Computed values

the reaction Rh(acac)3(g) + 7/2 CH3CH(CH3)OH(g) → Rh(s) + Hacac(g) + 7/2 CH3C(CH3)O(g) + 4 CH3CHO(g) + C2H4(g), Hacac: acetylacetone (enol), acac: acetylacetonate | ωB97M-V with measured sublimation enthalpies (remark: this method missed its lab check) | ΔH<sub>rxn</sub>(298 K) 2.60 eV
reaction MoO2Br2(g) + CH3OH(g) → Mo(s) + HCHO(g) + O2(g) + 2 HBr(g) | CCSD(T) with measured sublimation enthalpies | ΔH<sub>rxn</sub>(298 K) 5.54 eV
reaction Ru(CH3)Cp(CO)2(g) + 1/3 CH3OH(g) + 37/6 O2(g) → Ru(s) + 19/3 CO2(g) + 2 CO(g) + 14/3 H2(g) | ωB97M-V with measured sublimation enthalpies (remark: this method missed its lab check) | ΔH<sub>rxn</sub>(298 K) -25.05 eV
reaction MoO2Cl2(g) + 5 SiH2I2(g) → MoSi2(s) + SiCl2(g) + 2 SiO(g) + 5 H2(g) + 10 I(g) | ωB97M(2) with measured sublimation enthalpies and rev-vdW-DF2's formation energy of the solid (remark: the same calculation in ωB97M-V missed its lab check) | ΔH<sub>rxn</sub>(298 K) 18.16 eV
the reaction Co(CH2CHCH2)(CO)3(g) + 2 SiH3N(CH3)2(g) → CoSi2(s) + 2 CH3NCH2(g) + 3/2 C2H2(g) + 3 CO(g) + 5 H2(g) | ωB97M-V with measured sublimation enthalpies and rev-vdW-DF2's formation energy of the solid (remark: this method missed its lab check) | ΔH<sub>rxn</sub>(298 K) 4.23 eV
reaction IrCp(CO)2(g) + 1/6 (CH3)3CNH2(g) → Ir(s) + CpH(g) + 1/6 CH3CCH(g) + 1/6 HCN(g) + 2 CO(g) | ωB97M(2) with measured sublimation enthalpies (remark: the same calculation in ωB97M-V missed its lab check) | ΔH<sub>rxn</sub>(298 K) 2.35 eV